Relaxed structures from a DFT study of these cases:
- bis(ethylbenzene)molybdenum adsorbed on amorphous Al2O3 with 7.2 F per nm²
- the reaction Mo(PhEt)2 → Mo(PhEt)* + PhEt (Mo(PhEt)2 = bis(ethylbenzene)molybdenum) on amorphous Al2O3 with 7.2 F per nm²

They can include metastable forms and reference structures, such as a clean host or a free molecule. Learned potentials proposed many of the starting structures, and made any amorphous part.

A slab (Al72C16F16H32MoO106), relaxed in r2SCAN+rVV10 with the first 104 atoms held:
243
Lattice="14.9465 0 0 -0.4733 14.8365 0 0 0 35" pbc="T T F"
H 10.179 3.767 6
H 2.469 11.185 6
H 1.038 0.044 6.198
H 8.275 7.462 6.198
H 3.041 3.541 6.731
H 10.277 10.959 6.731
O 0.355 0.411 6.761
O 10.582 3.503 6.828
O 7.592 7.829 6.761
O 2.872 10.921 6.828
H 12.92 3.476 7.071
H 5.21 10.894 7.071
O 3.419 3.941 7.52
O 10.655 11.36 7.52
H 5.532 0.909 7.611
H 12.769 8.327 7.611
O 12.959 4.206 7.703
H 6.51 6.627 7.696
O 5.249 11.624 7.703
H 13.746 14.045 7.696
O 0.908 3.279 7.923
O 9.609 5.759 7.856
O 8.144 10.697 7.923
O 1.899 13.177 7.856
O 2.869 1.349 8.008
O 5.553 1.782 8.013
O 10.106 8.767 8.008
O 12.79 9.2 8.013
O 9.796 0.95 8.106
Al 0.861 1.464 8.097
Al 9.611 2.621 8.104
O 7.967 3.343 8.13
Al 11.228 4.802 8.081
O 2.086 8.368 8.106
Al 8.097 8.882 8.097
Al 1.901 10.039 8.104
O 0.257 10.761 8.13
Al 3.518 12.22 8.081
O 6.422 5.827 8.281
O 13.659 13.245 8.281
Al 8.092 5.105 8.485
Al 0.382 12.523 8.485
Al 4.02 2.601 8.626
O 11.853 6.381 8.639
Al 11.257 10.019 8.626
O 4.143 13.8 8.639
O 14.058 1.818 8.656
O 6.348 9.236 8.656
Al 2.06 4.405 8.78
Al 10.14 7.227 8.85
Al 9.296 11.824 8.78
Al 2.43 14.646 8.85
Al 14.329 3.702 8.858
Al 6.62 11.12 8.858
O 3.364 5.818 9.201
O 10.6 13.236 9.201
Al 6.812 2.434 9.336
O 10.482 3.667 9.326
Al 14.048 9.853 9.336
O 2.772 11.086 9.326
Al 10.332 0.011 9.432
O 1.192 0.202 9.424
Al 2.622 7.429 9.432
O 8.428 7.62 9.424
O 5.396 3.583 9.509
O 0.506 5.039 9.528
Al 5.085 5.312 9.5
O 12.633 11.001 9.509
O 7.743 12.458 9.528
Al 12.322 12.73 9.5
O 2.82 3.28 9.972
O 10.057 10.698 9.972
Al 12.64 7.015 10.114
Al 4.93 14.433 10.114
O 6.635 0.832 10.174
Al 13.199 1.684 10.16
O 8.344 5.219 10.245
O 13.872 8.251 10.174
Al 5.489 9.102 10.16
O 0.634 12.638 10.245
O 11.574 0.961 10.329
O 3.864 8.38 10.329
O 13.266 3.426 10.36
O 5.556 10.844 10.36
O 3.74 0.205 10.503
O 10.977 7.623 10.503
O 8.234 2.634 10.619
O 0.524 10.052 10.619
Al 7.493 6.852 10.739
O 1.411 7.275 10.674
Al -0.216 14.27 10.739
O 8.648 14.694 10.674
Al 9.451 3.925 10.782
Al 1.741 11.344 10.782
O 5.783 6.028 10.955
O 13.02 13.446 10.955
O 13.334 5.786 11.122
O 5.624 13.205 11.122
Al 0.322 5.853 11.183
Al 7.559 13.271 11.183
O 14.385 0.993 11.252
O 6.675 8.411 11.252
Al 7.978 1.094 11.604
Al 0.268 8.512 11.604
Al 2.649 3.564 11.683
Al 12.523 4.33 11.687
Al 9.869 11 11.69
Al 4.787 11.761 11.665
O 10.74 4.414 11.888
O 3.001 11.855 11.878
Al 2.891 0.3 12.048
Al 11.029 0.943 12.047
Al 10.119 7.738 12.044
Al 3.324 8.345 12.047
O 1.103 4.441 12.209
O 8.538 6.929 12.228
O 8.338 11.887 12.236
O 0.827 14.352 12.232
O 9.527 1.719 12.54
O 2.762 1.997 12.472
O 1.827 9.129 12.534
O 9.997 9.431 12.473
O 7.211 14.532 12.649
O 12.348 2.011 12.664
O 3.981 4.262 12.657
Al 5.177 5.69 12.688
O -0.027 7.119 12.653
O 4.634 9.387 12.663
O 11.213 11.701 12.666
Al 12.431 13.113 12.693
Al 13.987 1.244 12.907
Al 6.267 8.661 12.907
O 3.696 6.883 12.99
O 10.945 14.325 12.993
O 11.187 6.818 13.108
O 3.483 14.232 13.117
O 5.415 1.926 13.326
O 6.658 4.775 13.327
O 12.636 9.36 13.318
O 13.92 12.196 13.335
O 4.987 11.922 13.409
O 12.686 4.55 13.505
O 6.189 7.08 13.592
O 13.443 14.502 13.596
Al 10.847 5.012 13.697
Al 3.249 12.45 13.737
Al 7.782 6.261 13.75
Al 0.105 13.679 13.762
Al 3.747 2.803 13.929
F 9.089 5.018 13.932
Al 10.962 10.252 13.94
O 14.393 2.575 13.953
Al 0.699 3.858 13.955
O 6.705 9.973 13.952
Al 7.885 11.311 14.005
F 1.442 12.474 13.99
Al 6.396 3.21 14.073
Al 13.638 10.624 14.061
Al 4.9 0.422 14.212
Al 12.112 7.885 14.21
Al 9.393 2.158 14.283
Al 1.72 9.597 14.269
Al 4.831 10.338 14.299
Al 12.502 2.833 14.37
Al 0.235 7.037 14.389
Al 7.435 14.365 14.376
O 10.752 3.236 14.477
O 3.06 10.676 14.501
O 0.081 9.833 14.606
O 7.792 2.484 14.671
O 2.096 3.128 14.675
Al 3.47 7.212 14.735
O 9.307 10.552 14.683
Al 10.654 14.6 14.73
O 0.06 5.282 14.78
O 9.474 0.387 14.856
O 1.803 7.82 14.866
O 7.328 12.698 14.939
O 8.678 7.208 15.044
O 13.504 7.169 15.025
O 3.7 1.353 15.086
F 4.996 3.641 15.066
Al 13.162 5.399 15.109
O 10.92 8.791 15.084
F 12.245 11.072 15.06
O 0.966 14.634 15.075
O 5.819 14.63 15.061
F 12.137 1.169 15.173
F 4.454 8.616 15.164
O 11.335 5.755 15.37
O 3.66 13.223 15.446
Al 9.225 8.904 15.64
Al 2.002 1.492 15.664
F 3.842 5.929 15.681
F 11.037 13.336 15.695
F 5.337 11.197 15.792
F 13.032 3.78 15.86
Al 5.5 13.013 15.906
Al 9.809 6.277 16.139
Al 2.113 13.724 16.168
F 0.85 2.052 16.733
H 7.745 0.433 16.808
F 8.092 9.436 16.758
H 5.292 0.954 16.926
F 9.051 4.999 16.863
F 1.424 12.466 17.003
F 9.983 7.654 17.145
F 2.734 0.293 17.161
H 3.893 11.249 17.459
H 6.353 10.636 17.585
C 7.226 0.379 17.751
C 5.844 0.696 17.817
C 4.481 11.496 18.331
C 5.864 11.151 18.399
H 8.528 11.137 18.649
H 8.537 14.657 18.842
C 7.956 0.057 18.907
Mo 5.665 13.452 18.866
C 5.185 0.705 19.056
H 4.132 0.944 19.11
H 7.699 8.895 19.301
H 2.792 12.381 19.347
C 3.84 12.124 19.411
C 6.63 11.432 19.545
C 8.065 11.002 19.628
C 8.182 9.534 20.041
H 9.229 9.237 20.098
C 7.316 0.109 20.17
C 5.937 0.437 20.223
H 8.594 11.641 20.34
C 5.972 12.059 20.631
C 4.596 12.402 20.57
H 9.447 1.619 21.027
H 7.718 9.358 21.015
H 5.441 0.436 21.186
H 8.411 14.017 21.28
H 4.132 12.901 21.411
C 7.645 14.783 21.428
H 6.542 12.305 21.518
C 8.778 1.272 21.816
H 8.027 2.046 21.979
H 6.997 14.444 22.242
H 9.359 1.16 22.732

A slab (Al72C16F16H32MoO106), relaxed in r2SCAN+rVV10 with the first 104 atoms held:
243
Lattice="14.9465 0 0 -0.4733 14.8365 0 0 0 35" pbc="T T F"
H 10.179 3.767 6
H 2.469 11.185 6
H 1.038 0.044 6.198
H 8.275 7.462 6.198
H 3.041 3.541 6.731
H 10.277 10.959 6.731
O 0.355 0.411 6.761
O 10.582 3.503 6.828
O 7.592 7.829 6.761
O 2.872 10.921 6.828
H 12.92 3.476 7.071
H 5.21 10.894 7.071
O 3.419 3.941 7.52
O 10.655 11.36 7.52
H 5.532 0.909 7.611
H 12.769 8.327 7.611
O 12.959 4.206 7.703
H 6.51 6.627 7.696
O 5.249 11.624 7.703
H 13.746 14.045 7.696
O 0.908 3.279 7.923
O 9.609 5.759 7.856
O 8.144 10.697 7.923
O 1.899 13.177 7.856
O 2.869 1.349 8.008
O 5.553 1.782 8.013
O 10.106 8.767 8.008
O 12.79 9.2 8.013
O 9.796 0.95 8.106
Al 0.861 1.464 8.097
Al 9.611 2.621 8.104
O 7.967 3.343 8.13
Al 11.228 4.802 8.081
O 2.086 8.368 8.106
Al 8.097 8.882 8.097
Al 1.901 10.039 8.104
O 0.257 10.761 8.13
Al 3.518 12.22 8.081
O 6.422 5.827 8.281
O 13.659 13.245 8.281
Al 8.092 5.105 8.485
Al 0.382 12.523 8.485
Al 4.02 2.601 8.626
O 11.853 6.381 8.639
Al 11.257 10.019 8.626
O 4.143 13.8 8.639
O 14.058 1.818 8.656
O 6.348 9.236 8.656
Al 2.06 4.405 8.78
Al 10.14 7.227 8.85
Al 9.296 11.824 8.78
Al 2.43 14.646 8.85
Al 14.329 3.702 8.858
Al 6.62 11.12 8.858
O 3.364 5.818 9.201
O 10.6 13.236 9.201
Al 6.812 2.434 9.336
O 10.482 3.667 9.326
Al 14.048 9.853 9.336
O 2.772 11.086 9.326
Al 10.332 0.011 9.432
O 1.192 0.202 9.424
Al 2.622 7.429 9.432
O 8.428 7.62 9.424
O 5.396 3.583 9.509
O 0.506 5.039 9.528
Al 5.085 5.312 9.5
O 12.633 11.001 9.509
O 7.743 12.458 9.528
Al 12.322 12.73 9.5
O 2.82 3.28 9.972
O 10.057 10.698 9.972
Al 12.64 7.015 10.114
Al 4.93 14.433 10.114
O 6.635 0.832 10.174
Al 13.199 1.684 10.16
O 8.344 5.219 10.245
O 13.872 8.251 10.174
Al 5.489 9.102 10.16
O 0.634 12.638 10.245
O 11.574 0.961 10.329
O 3.864 8.38 10.329
O 13.266 3.426 10.36
O 5.556 10.844 10.36
O 3.74 0.205 10.503
O 10.977 7.623 10.503
O 8.234 2.634 10.619
O 0.524 10.052 10.619
Al 7.493 6.852 10.739
O 1.411 7.275 10.674
Al -0.216 14.27 10.739
O 8.648 14.694 10.674
Al 9.451 3.925 10.782
Al 1.741 11.344 10.782
O 5.783 6.028 10.955
O 13.02 13.446 10.955
O 13.334 5.786 11.122
O 5.624 13.205 11.122
Al 0.322 5.853 11.183
Al 7.559 13.271 11.183
O 14.385 0.993 11.252
O 6.675 8.411 11.252
Al 7.978 1.094 11.604
Al 0.268 8.512 11.604
Al 2.639 3.572 11.682
Al 12.524 4.329 11.69
Al 9.875 10.991 11.681
Al 4.814 11.748 11.687
O 10.74 4.412 11.887
O 3.031 11.831 11.886
Al 2.877 0.317 12.042
Al 11.034 0.943 12.043
Al 10.109 7.733 12.039
Al 3.323 8.362 12.044
O 1.095 4.446 12.213
O 8.529 6.928 12.228
O 8.332 11.864 12.213
O 0.822 14.348 12.225
O 9.537 1.715 12.532
O 2.736 2.009 12.478
O 1.825 9.137 12.533
O 9.975 9.425 12.475
O 12.344 2.015 12.664
O 3.963 4.278 12.667
Al 5.171 5.695 12.689
O -0.024 7.119 12.651
O 4.635 9.434 12.665
O 11.2 11.695 12.664
Al 12.408 13.114 12.686
O 7.208 14.54 12.653
Al 13.981 1.252 12.904
Al 6.273 8.671 12.904
O 3.7 6.908 12.99
O 10.937 14.324 12.988
O 11.171 6.811 13.102
O 3.466 14.231 13.107
O 5.364 1.936 13.318
O 6.645 4.776 13.34
O 12.61 9.357 13.308
O 13.884 12.196 13.333
O 12.68 4.552 13.511
O 4.972 11.969 13.508
O 6.185 7.091 13.589
O 13.422 14.509 13.588
Al 10.841 5.009 13.693
Al 3.132 12.428 13.69
Al 0.068 13.679 13.745
Al 7.775 6.258 13.751
F 9.077 5.001 13.913
Al 10.954 10.24 13.941
F 1.369 12.422 13.903
O 14.386 2.577 13.954
Al 3.715 2.824 13.95
Al 0.684 3.862 13.96
O 6.679 9.995 13.958
Al 13.617 10.62 14.05
Al 7.926 11.281 13.962
Al 6.374 3.199 14.058
Al 4.854 0.46 14.217
Al 12.094 7.877 14.198
Al 9.402 2.156 14.27
Al 1.691 9.577 14.271
Al 12.5 2.837 14.375
Al 0.214 7.025 14.387
Al 4.79 10.254 14.375
Al 7.446 14.46 14.391
O 10.746 3.237 14.479
O 3.038 10.658 14.481
O 7.758 2.372 14.569
O 0.054 9.818 14.593
O 2.072 3.135 14.695
Al 3.438 7.186 14.736
O 9.316 10.553 14.694
Al 10.678 14.603 14.732
O 0.046 5.28 14.79
O 7.285 12.705 14.784
O 9.5 0.391 14.867
O 1.784 7.811 14.861
O 8.669 7.196 15.037
O 13.484 7.163 14.999
O 0.962 14.623 15.024
O 5.775 14.586 15.027
O 3.664 1.361 15.096
F 4.994 3.635 15.069
Al 13.147 5.397 15.13
O 10.913 8.78 15.09
F 12.234 11.057 15.06
Al 5.441 12.816 15.118
F 12.148 1.174 15.174
F 4.437 8.594 15.176
O 11.317 5.75 15.371
O 3.613 13.169 15.367
Al 1.974 1.475 15.666
F 3.82 5.892 15.655
Al 9.227 8.879 15.675
F 11.076 13.311 15.651
F 13.02 3.776 15.867
F 5.313 11.198 15.866
Al 9.78 6.245 16.133
Al 2.081 13.689 16.115
F 0.791 1.986 16.717
F 1.273 12.382 16.737
F 8.998 4.949 16.793
F 8.088 9.439 16.753
H 14.486 8.947 16.88
F 2.71 0.207 17.146
F 9.943 7.622 17.142
H 12.322 7.748 17.245
H 10.969 10.977 17.189
H 13.14 12.18 17.305
H 2.225 8.052 17.598
C 14.189 8.652 17.883
H 1.279 10.386 17.898
C 12.968 7.959 18.086
H 3.436 9.19 18.216
C 11.424 11.16 18.154
C 12.657 11.855 18.221
H 13.921 14.525 18.199
C 2.495 8.685 18.448
C 1.382 9.695 18.739
H 0.314 12.502 18.812
C 0.065 9.02 18.983
H 0.789 0.121 19.249
C 14.326 14.4 19.206
H 2.666 8.024 19.299
Mo 12.909 9.865 19.304
H 9.862 10.165 19.282
C 10.792 10.719 19.341
C 12.543 7.633 19.398
C 13.273 12.132 19.47
C -0.396 12.92 19.527
H 11.591 7.14 19.552
H 1.65 10.301 19.61
H 14.096 0.018 19.906
C 14.582 8.671 20.292
C 13.358 7.988 20.504
H 0.044 12.812 20.522
C 11.396 10.982 20.594
C 12.625 11.685 20.654
H 0.243 8.96 21.142
H 13.037 7.754 21.511
H 10.928 10.633 21.507
H 13.09 11.876 21.614

A slab (Al72C8F16H22MoO106, net moment 1.4 μB), relaxed in r2SCAN+rVV10 with the first 104 atoms held:
225
Lattice="14.9465 0 0 -0.4733 14.8365 0 0 0 35" pbc="T T F"
H 10.179 3.767 6
H 2.469 11.185 6
H 1.038 0.044 6.199
H 8.275 7.462 6.199
H 3.041 3.541 6.731
H 10.277 10.959 6.731
O 0.355 0.411 6.761
O 10.582 3.503 6.829
O 7.592 7.829 6.761
O 2.872 10.921 6.829
H 12.92 3.476 7.071
H 5.21 10.895 7.071
O 3.419 3.941 7.52
O 10.655 11.36 7.52
H 5.532 0.909 7.611
H 12.769 8.327 7.611
O 12.959 4.206 7.703
H 6.51 6.627 7.696
O 5.249 11.624 7.703
H 13.746 14.045 7.696
O 0.907 3.279 7.923
O 9.609 5.759 7.856
O 8.144 10.697 7.923
O 1.899 13.177 7.856
O 2.869 1.349 8.008
O 5.553 1.782 8.013
O 10.105 8.767 8.008
O 12.79 9.2 8.013
O 9.796 0.95 8.106
Al 0.861 1.464 8.097
Al 9.611 2.621 8.104
O 7.967 3.343 8.13
Al 11.228 4.802 8.081
O 2.086 8.368 8.106
Al 8.097 8.883 8.097
Al 1.901 10.039 8.104
O 0.257 10.761 8.13
Al 3.518 12.22 8.081
O 6.423 5.827 8.281
O 13.659 13.245 8.281
Al 8.091 5.105 8.485
Al 0.382 12.523 8.485
Al 4.02 2.601 8.626
O 11.853 6.381 8.639
Al 11.257 10.019 8.626
O 4.143 13.8 8.639
O 14.057 1.818 8.656
O 6.348 9.236 8.656
Al 2.06 4.405 8.78
Al 10.14 7.227 8.85
Al 9.296 11.824 8.78
Al 2.43 14.646 8.85
Al 14.329 3.701 8.858
Al 6.619 11.12 8.858
O 3.364 5.818 9.201
O 10.6 13.236 9.201
Al 6.812 2.434 9.336
O 10.482 3.667 9.326
Al 14.049 9.853 9.336
O 2.772 11.086 9.326
Al 10.332 0.011 9.432
O 1.192 0.202 9.424
Al 2.622 7.429 9.432
O 8.428 7.62 9.424
O 5.396 3.583 9.509
O 0.506 5.039 9.528
Al 5.085 5.312 9.5
O 12.633 11.001 9.509
O 7.743 12.458 9.528
Al 12.322 12.73 9.5
O 2.82 3.28 9.972
O 10.057 10.698 9.972
Al 12.64 7.015 10.114
Al 4.93 14.433 10.114
O 6.635 0.832 10.174
Al 13.199 1.684 10.16
O 8.344 5.219 10.245
O 13.872 8.251 10.174
Al 5.489 9.102 10.16
O 0.634 12.638 10.245
O 11.574 0.961 10.329
O 3.864 8.38 10.329
O 13.266 3.426 10.36
O 5.556 10.844 10.36
O 3.74 0.205 10.503
O 10.977 7.623 10.503
O 8.234 2.634 10.619
O 0.524 10.053 10.619
Al 7.493 6.852 10.739
O 1.411 7.275 10.674
Al -0.217 14.27 10.739
O 8.648 14.694 10.674
Al 9.451 3.925 10.781
Al 1.741 11.344 10.781
O 5.783 6.028 10.955
O 13.02 13.446 10.955
O 13.334 5.786 11.122
O 5.624 13.205 11.122
Al 0.323 5.853 11.183
Al 7.559 13.271 11.183
O 14.385 0.993 11.252
O 6.675 8.411 11.252
Al 7.978 1.094 11.604
Al 0.268 8.512 11.604
Al 2.661 3.57 11.682
Al 12.527 4.33 11.68
Al 9.888 10.988 11.679
Al 4.809 11.752 11.68
O 10.744 4.412 11.885
O 3.028 11.835 11.892
Al 2.891 0.309 12.046
Al 10.998 0.952 12.044
Al 10.123 7.739 12.039
Al 3.312 8.349 12.039
O 1.113 4.439 12.218
O 8.533 6.949 12.233
O 8.33 11.855 12.206
O 0.827 14.356 12.234
O 2.817 2.007 12.482
O 1.821 9.128 12.54
O 9.986 9.427 12.491
O 9.484 1.73 12.59
O 12.328 2.004 12.672
O 3.994 4.266 12.681
Al 5.183 5.696 12.684
O -0.033 7.121 12.656
O 4.626 9.418 12.673
O 11.2 11.696 12.68
Al 12.411 13.114 12.685
O 7.217 14.518 12.651
Al 13.972 1.248 12.899
Al 6.256 8.658 12.897
O 3.702 6.895 12.988
O 10.919 14.327 12.986
O 11.171 6.825 13.128
O 3.493 14.235 13.113
O 6.675 4.788 13.334
O 5.534 1.925 13.361
O 12.58 9.358 13.377
O 13.88 12.196 13.355
O 12.686 4.546 13.505
O 4.974 11.95 13.512
O 6.19 7.087 13.601
O 13.419 14.509 13.594
Al 10.854 5.009 13.676
Al 7.79 6.278 13.748
Al 3.132 12.423 13.694
Al 0.071 13.683 13.755
F 9.096 5.036 13.887
Al 7.9 11.261 13.913
F 1.37 12.423 13.916
O 14.384 2.572 13.952
Al 3.739 2.843 13.954
Al 0.692 3.855 13.958
O 6.68 9.96 13.972
Al 10.963 10.248 13.961
Al 6.424 3.246 14.103
Al 13.609 10.627 14.09
Al 4.904 0.461 14.206
Al 9.406 2.157 14.34
Al 12.072 7.875 14.263
Al 1.682 9.569 14.276
Al 12.501 2.828 14.369
Al 0.201 7.03 14.393
Al 4.772 10.233 14.374
Al 7.459 14.354 14.374
O 10.753 3.243 14.48
O 3.028 10.651 14.483
O 0.044 9.799 14.598
O 2.088 3.128 14.685
Al 3.427 7.171 14.73
O 9.289 10.556 14.667
Al 10.648 14.596 14.723
O 9.45 0.376 14.844
O 0.046 5.275 14.785
O 7.273 12.641 14.797
O 7.858 2.697 14.906
O 1.778 7.801 14.87
O 13.475 7.152 15.041
O 0.986 14.618 15.033
O 5.802 14.554 15.029
O 3.716 1.381 15.072
F 5.018 3.656 15.083
Al 13.153 5.381 15.122
O 8.678 7.217 15.07
F 12.214 11.073 15.092
Al 5.425 12.785 15.134
F 12.112 1.165 15.183
F 4.425 8.578 15.18
O 10.875 8.769 15.16
O 11.313 5.712 15.365
O 3.616 13.154 15.375
Al 9.161 8.946 15.568
Al 2.019 1.464 15.666
F 3.821 5.885 15.659
F 10.974 13.313 15.679
F 13.025 3.762 15.866
F 5.302 11.164 15.871
Al 9.804 6.242 16.126
Al 2.088 13.673 16.14
F 8.813 4.893 16.516
F 0.844 1.996 16.718
F 8.202 9.343 16.849
F 1.3 12.394 16.823
F 2.768 0.234 17.115
Mo 8.138 2.897 17.099
H 7.493 14.735 17.187
F 10.072 7.222 17.43
H 10.242 0.849 17.611
C 8.067 0.797 17.783
H 5.918 1.124 17.978
C 9.363 1.347 18.005
H 11.483 2.975 18.018
C 6.908 1.48 18.236
C 9.521 2.572 18.736
C 10.884 3.174 18.914
C 7.064 2.685 18.99
H 10.79 4.262 18.999
H 6.186 3.246 19.286
C 8.358 3.193 19.28
H 8.453 4.157 19.765
H 11.724 1.537 20.066
C 11.604 2.619 20.144
H 12.595 3.062 20.248
H 11.037 2.827 21.052

A slab (Al72C16F16H32MoO106), relaxed in r2SCAN+rVV10 with the first 104 atoms held:
243
Lattice="14.9465 0 0 -0.4733 14.8365 0 0 0 35" pbc="T T F"
H 10.179 3.767 6
H 2.469 11.185 6
H 1.038 0.044 6.199
H 8.275 7.462 6.199
H 3.041 3.541 6.731
H 10.277 10.959 6.731
O 0.355 0.411 6.761
O 10.582 3.503 6.829
O 7.592 7.829 6.761
O 2.872 10.921 6.829
H 12.92 3.476 7.071
H 5.21 10.895 7.071
O 3.419 3.941 7.52
O 10.655 11.36 7.52
H 5.532 0.909 7.611
H 12.769 8.327 7.611
O 12.959 4.206 7.703
H 6.51 6.627 7.696
O 5.249 11.624 7.703
H 13.746 14.045 7.696
O 0.907 3.279 7.923
O 9.609 5.759 7.856
O 8.144 10.697 7.923
O 1.899 13.177 7.856
O 2.869 1.349 8.008
O 5.553 1.782 8.013
O 10.105 8.767 8.008
O 12.79 9.2 8.013
O 9.796 0.95 8.106
Al 0.861 1.464 8.097
Al 9.611 2.621 8.104
O 7.967 3.343 8.13
Al 11.228 4.802 8.081
O 2.086 8.368 8.106
Al 8.097 8.883 8.097
Al 1.901 10.039 8.104
O 0.257 10.761 8.13
Al 3.518 12.22 8.081
O 6.423 5.827 8.281
O 13.659 13.245 8.281
Al 8.091 5.105 8.485
Al 0.382 12.523 8.485
Al 4.02 2.601 8.626
O 11.853 6.381 8.639
Al 11.257 10.019 8.626
O 4.143 13.8 8.639
O 14.057 1.818 8.656
O 6.348 9.236 8.656
Al 2.06 4.405 8.78
Al 10.14 7.227 8.85
Al 9.296 11.824 8.78
Al 2.43 14.646 8.85
Al 14.329 3.701 8.858
Al 6.619 11.12 8.858
O 3.364 5.818 9.201
O 10.6 13.236 9.201
Al 6.812 2.434 9.336
O 10.482 3.667 9.326
Al 14.049 9.853 9.336
O 2.772 11.086 9.326
Al 10.332 0.011 9.432
O 1.192 0.202 9.424
Al 2.622 7.429 9.432
O 8.428 7.62 9.424
O 5.396 3.583 9.509
O 0.506 5.039 9.528
Al 5.085 5.312 9.5
O 12.633 11.001 9.509
O 7.743 12.458 9.528
Al 12.322 12.73 9.5
O 2.82 3.28 9.972
O 10.057 10.698 9.972
Al 12.64 7.015 10.114
Al 4.93 14.433 10.114
O 6.635 0.832 10.174
Al 13.199 1.684 10.16
O 8.344 5.219 10.245
O 13.872 8.251 10.174
Al 5.489 9.102 10.16
O 0.634 12.638 10.245
O 11.574 0.961 10.329
O 3.864 8.38 10.329
O 13.266 3.426 10.36
O 5.556 10.844 10.36
O 3.74 0.205 10.503
O 10.977 7.623 10.503
O 8.234 2.634 10.619
O 0.524 10.053 10.619
Al 7.493 6.852 10.739
O 1.411 7.275 10.674
Al -0.217 14.27 10.739
O 8.648 14.694 10.674
Al 9.451 3.925 10.781
Al 1.741 11.344 10.781
O 5.783 6.028 10.955
O 13.02 13.446 10.955
O 13.334 5.786 11.122
O 5.624 13.205 11.122
Al 0.323 5.853 11.183
Al 7.559 13.271 11.183
O 14.385 0.993 11.252
O 6.675 8.411 11.252
Al 7.978 1.094 11.604
Al 0.268 8.512 11.604
Al 2.635 3.569 11.681
Al 12.526 4.33 11.684
Al 9.875 10.984 11.677
Al 4.808 11.752 11.68
O 10.744 4.412 11.883
O 3.029 11.826 11.89
Al 2.872 0.314 12.04
Al 11.033 0.937 12.042
Al 10.111 7.729 12.034
Al 3.32 8.355 12.042
O 1.093 4.446 12.216
O 8.523 6.938 12.237
O 8.326 11.86 12.204
O 0.818 14.342 12.23
O 9.538 1.711 12.533
O 2.726 2.005 12.478
O 1.827 9.131 12.536
O 9.967 9.421 12.485
O 12.343 2.004 12.67
O 3.959 4.272 12.67
Al 5.167 5.686 12.686
O -0.032 7.124 12.656
O 4.636 9.424 12.673
O 11.191 11.686 12.676
Al 12.407 13.112 12.687
O 7.207 14.536 12.653
Al 13.983 1.248 12.904
Al 6.268 8.661 12.903
O 3.703 6.902 12.992
O 10.933 14.315 12.989
O 11.164 6.811 13.106
O 3.459 14.223 13.107
O 5.351 1.93 13.313
O 6.641 4.769 13.343
O 12.578 9.344 13.353
O 13.868 12.183 13.352
O 12.681 4.547 13.507
O 4.973 11.958 13.509
O 6.189 7.087 13.6
O 13.421 14.503 13.587
Al 10.843 5.002 13.684
Al 3.123 12.424 13.692
Al 7.771 6.243 13.751
Al 0.064 13.668 13.751
F 9.077 5.004 13.875
Al 10.96 10.239 13.939
Al 7.894 11.306 13.923
F 1.358 12.401 13.901
O 14.383 2.575 13.956
Al 3.704 2.818 13.952
Al 0.683 3.86 13.962
O 6.688 9.974 13.979
Al 6.366 3.186 14.051
Al 13.607 10.607 14.072
Al 4.842 0.456 14.214
Al 12.069 7.851 14.238
Al 9.399 2.157 14.268
Al 1.687 9.569 14.273
Al 12.498 2.828 14.373
Al 0.204 7.038 14.393
Al 4.779 10.249 14.373
Al 7.435 14.478 14.393
O 10.745 3.237 14.475
O 3.032 10.652 14.484
O 7.746 2.343 14.551
O 0.042 9.779 14.579
O 2.068 3.133 14.701
Al 3.438 7.179 14.734
O 9.271 10.55 14.669
Al 10.668 14.597 14.732
O 0.043 5.284 14.786
O 7.277 12.712 14.782
O 9.494 0.394 14.873
O 1.787 7.804 14.872
O 13.478 7.161 15.033
O 0.959 14.595 15.036
O 5.762 14.585 15.03
O 3.655 1.356 15.093
F 4.993 3.626 15.072
Al 13.149 5.388 15.122
O 8.667 7.19 15.069
O 10.871 8.763 15.114
F 12.216 11.046 15.084
Al 5.429 12.817 15.117
F 12.14 1.164 15.178
F 4.435 8.593 15.183
O 11.317 5.753 15.356
O 3.605 13.159 15.369
Al 9.168 8.911 15.507
Al 1.97 1.455 15.676
F 3.862 5.913 15.675
F 11.017 13.289 15.651
F 13.012 3.773 15.868
F 5.319 11.192 15.867
Al 2.072 13.666 16.142
Al 9.774 6.183 16.15
F 8.971 4.789 16.565
F 0.77 1.978 16.701
F 1.304 12.36 16.803
F 8.291 9.276 16.89
H 12.447 8.814 17.021
F 2.705 0.215 17.138
H 11.139 10.907 17.199
F 10.033 7.314 17.382
H 5.618 7.595 17.425
H -0.097 9.037 17.663
H 14.025 10.586 17.848
H 7.004 5.587 17.854
C 12.721 8.858 18.077
C 6.335 7.6 18.238
C 14.072 9.562 18.224
C 10.906 10.617 18.216
H 12.796 7.824 18.432
H 9.251 12.029 18.415
C 7.127 6.471 18.469
C 11.631 9.563 18.832
H 5.835 9.587 18.872
C 9.833 11.262 18.913
H 8.684 4.484 18.999
C 6.459 8.718 19.046
Mo 9.435 9.118 18.956
H 10.817 5.838 19.21
H 14.38 9.608 19.271
C 8.058 6.45 19.504
C 8.828 5.193 19.816
C 10.322 5.388 20.073
C 7.372 8.727 20.119
C 11.276 9.146 20.149
H 10.8 4.43 20.283
C 8.188 7.585 20.34
C 9.544 10.906 20.256
H 11.795 8.312 20.608
H 8.379 4.737 20.707
H 8.724 11.385 20.778
H 10.501 6.044 20.926
H 7.297 9.49 20.882
C 10.246 9.829 20.862
H 8.73 7.489 21.273
H 9.956 9.484 21.848
